the gas-phase insertion GeH4 + GeH2 → GeH3GeH3
functional: ωB97X-D3(BJ)
Ge···H separation in the product after cleavage of this bond: 3.27 angstrom
MBO of the broken Ge–H bond in the product: 0.00
Ge-Ge distance (new bond in the product): 2.40 Å
Ge-Ge Mayer bond order (new bond in the product): 0.97
newly formed Ge–H bond distance in the product: 1.54 angstrom
Mayer bond order (MBO) of the newly formed Ge–H bond in the product: 0.96

second transition state in the aqueous cleavage of the Ge-H bond of Ge(GeH3)F2-H (a cluster model of germanium) by HF2⁻, 3 further explicit waters, etchant at 1 mol/L, associative path; at this point: Ge-F forms and 2 H transfers
functional: B3LYP-D4/C-PCM
germanium–hydrogen separation along the bond to the leaving group: 1.538 angstrom
magnitude of the imaginary frequency ν‡: 486 cm^-1
r(Ge–F, forming): 2.070 angstrom
forming bond–leaving group bond angle: 85 deg

the intermediate in the aqueous cleavage of the Ge-H bond of Ge(GeH3)2F-H (a cluster model of germanium) by water, 3 further explicit waters, in pure water, associative path; at this point: adduct
functional: B3LYP-D4/C-PCM
germanium–hydrogen separation along the bond to the leaving group: 1.536 angstrom
d(Ge–O) of the new bond: 2.523 angstrom
bond angle between the newly attached and departing groups: 77 deg

gaseous GeH3Br, name: bromogermane
functional: ωB97X-D3(BJ)
distance between the central Ge atom and a coordinating H atom: 1.528 angstrom
Ge–Br interatomic distance: 2.300 angstrom
Br–Ge–H angle: 107 deg
θ(H–Ge–H): 112 deg

gaseous GeH(NH2)3⁺, doublet, cation of: triaminogermane
functional: ωB97X-D3(BJ)
distance between the central Ge atom and a coordinating H atom: 1.510 angstrom
shortest centre–ligand Ge–N bond distance: 1.763 angstrom
largest Ge–N separation between centre and ligand: 1.865 angstrom
smallest ∠(H–Ge–N): 112 deg
largest H–Ge–N bond angle: 118 deg
minimum N-Ge-N angle: 85 deg

gaseous GeH3I
functional: PBE0-D3(BJ)
Ge-H bond length (central atom to ligand): 1.522 angstrom
Ge-I bond length (central atom to ligand): 2.515 angstrom
IAO charge on the central Ge: 0.39 e
QTAIM atomic charge q(Ge) at the central atom: 1.33 e

second transition state in the aqueous cleavage of the Ge-H bond of Ge(GeH3)(OH)2-H (a cluster model of germanium) by OH⁻, 3 further explicit waters, etchant at 1 mol/L, associative path; at this point: Ge-H breaks
functional: B3LYP-D4/C-PCM
germanium–hydrogen separation along the bond to the leaving group: 2.564 angstrom
magnitude of the imaginary frequency ν‡: 202 cm^-1

gaseous GeH(CF3)⁺, doublet, cation of: hydrido(trifluoromethyl)germanium
functional: ωB97X-D3(BJ)
Ge–H interatomic distance: 1.555 angstrom
Ge–C interatomic distance: 2.092 angstrom
C–Ge–H angle: 113 deg

gaseous GeH2(iPr)⁺, singlet, cation of: dihydrido(isopropyl)germanium
functional: ωB97X-D3(BJ)
distance between the central Ge atom and a coordinating H atom: 1.522 angstrom
distance between the central Ge atom and a coordinating C atom: 1.894 angstrom
smallest ∠(C–Ge–H): 119 deg
largest C–Ge–H bond angle: 121 deg
θ(H–Ge–H): 118 deg

second transition state in the aqueous cleavage of the Ge-H bond of Ge(GeH3)2F-H (a cluster model of germanium) by F⁻, 3 further explicit waters, etchant at 1 mol/L, associative path; at this point: Ge-H breaks and H transfer
functional: B3LYP-D4/C-PCM
germanium–hydrogen separation along the bond to the leaving group: 2.137 angstrom
magnitude of the imaginary frequency ν‡: 497 cm^-1

transition state in the aqueous cleavage of the Ge-H bond of Ge(SiH3)3-H (a cluster model of SiGe) by HF, 3 further explicit waters, etchant at 1 mol/L, direct path with no adduct; at this point: Ge-F forms, Ge-H breaks and H transfer
functional: B3LYP-D4/C-PCM
germanium–hydrogen separation along the bond to the leaving group: 1.787 angstrom
magnitude of the imaginary frequency ν‡: 1021 cm^-1
r(Ge–F, forming): 2.127 angstrom
forming bond–leaving group bond angle: 178 deg

first intermediate in the aqueous cleavage of the Ge-H bond of GeF3-H by HF2⁻, 3 further explicit waters, etchant at 1 mol/L, associative path; at this point: adduct
functional: B3LYP-D4/C-PCM
germanium–hydrogen separation along the bond to the leaving group: 1.519 angstrom